Computed values

[r²SCAN] Al₅N₂As₃ (space group R3m) (remark: doubtful: two programs disagree under PBEsol): cell length c = 45.41 Å
[HSE] SrHfP₂O₈ (space group P3̄): frequency of the lowest Γ-point optical mode (negative values denote imaginary frequencies) = -50.22 cm⁻¹
[MACE-MPA-0 (machine-learned potential)] titanium nickel germanide (TiNiGe) (space group Pnma) (remark: without LO-TO splitting): maximum zone-center phonon frequency (no LO-TO splitting) = 283 cm⁻¹
[HSE06+D3] gallium bromide (GaBr₂) (space group C2/m) (remark: without LO-TO splitting): maximum zone-center phonon frequency (no LO-TO splitting) = 323 cm⁻¹
[r²SCAN] Y₂SSeH₂ (space group P3̄m1): hole effective mass (harmonic mean over directions) = 0.261 mₑ
[BLYP] hafnium molybdenum titanium nitride (HfMoTi₂N₄) (space group Pmmm): theoretical E_gap = 0.0 eV
[r²SCAN] SeO2 (space group P41212): crystallographic density D_x = 4.171 g/cc, average nearest-neighbor distance = 1.667 Å, a = 4.972 Å, cell length c = 7.149 Å, average distance between Se and its 4 nearest neighbours = 1.918 Å [observed: SeO2 (selenolite, tetragonal, P42/mbc): density 4.161 g/cm³ (299 K, X-ray diffraction)]
[r²SCAN] Ca-La-Ga compound CaLa₂Ga₃ (space group P4/mmm), -2.4% uniaxial strain along [001]: a = 3.745 Å, cell length c = 11.06 Å, crystallographic density D_x = 5.639 g/cc, average nearest-neighbor distance = 3.207 Å, shortest Ca–neighbor distance in the first coordination shell = 3.150 Å, d_max from Ca to its first coordination shell = 3.150 Å
[GGA-PBEsol] ZrMnPt (space group P4/nmm) (remark: not the ground state): volume = 17 A^3/atom
[QSGW] double perovskite Ba₂CdWO₆ (space group Fm3̄m): theoretical direct band gap = 5.769 eV
[GGA-PBEsol] Ba-Zn-In compound Ba₂ZnIn₃ (space group Cm): mean density of states in a window of roughly ±0.2 eV centred on E_F = 0.536 states/eV per atom, arithmetic mean of the Voigt and Reuss shear moduli = 22.55 GPa, VRH-averaged elastic modulus E = 55.71 GPa, Drude ħω_p (rms average over x, y and z) = 2.991 eV, bulk resistivity × MFP, directional mean = 26.41 10⁻¹⁶ Ω m², VRH Poisson's ratio = 0.235
[optB88-vdW] Hf₄N₂AsTe (space group P6̄m2): mean density of states in a window of roughly ±0.2 eV centred on E_F = 0.387 states/eV per atom